First-principles data

Compound & Space group & Method & Density of states within about 0.4 eV of the Fermi energy [states/eV per atom] & Spin polarisation in the vicinity of the Fermi level [%] & Maximum spin magnetic moment on a single atom [Bohr magnetons] \\
\hline
Mn$_{2}$SnNi$_{9}$ & P-3m1 & DFT-r2SCAN & 0.617 & -30.69 & 3.656 \\